First-principles data

Compound & Space group & System & experiment & Functional & Result \\
\hline
rutile GeO2 & P42/mnm & Sb substituting for Ge, 1 in 8 & - & GGA-PBEsol & substitutional energy 2.32 eV \\
SiO$_{2}$(010) & Cc & 4.4 Å film & bulk SiO2 (phase not stated): band gap 8.95 eV & HSE06@PBE & computed E$_{g}$ 7.31 eV \\